First-principles data

amorphous Ga₂O₃, H atom (neighbours Ga at 1.60 Å (which has 3 O), Ga at 1.74 Å (4 O); nearest O at 2.27 and 2.65 Å) at an O vacancy holding two H (charge +2; as one H on metal and a hydroxyl; the missing O was bonded to 3 Ga; nearest metals Ga at 1.8 Å, Ga at 1.9 Å, Ga at 2.3 Å, Ga at 3.0 Å and Ga at 3.7 Å) | LAK on r2SCAN geometries (remark: such values missed their lab check, which had only other elements; a learned potential made the glass) | ²H quadrupole coupling constant C_Q: 0.101 MHz | asymmetry parameter of the nuclear quadrupole interaction: 0.24
amorphous In-Zn oxide (In:Zn = 1:2), H atom (neighbours Zn at 1.68 Å (which has 3 O), In at 1.86 Å (4 O); nearest O at 2.72 and 2.79 Å) at an O vacancy holding two H (charge 0; as two H on metals; the missing O was bonded to 2 In and 1 Zn; nearest metals Zn at 1.8 Å, In at 1.9 Å, In at 2.4 Å, In at 3.1 Å and Zn at 3.6 Å) | HSE06 on r2SCAN geometries (remark: such values missed their lab check, which had only other elements; a learned potential made the glass) | ²H quadrupole coupling constant C_Q: 0.052 MHz | asymmetry parameter of the nuclear quadrupole interaction: 0.77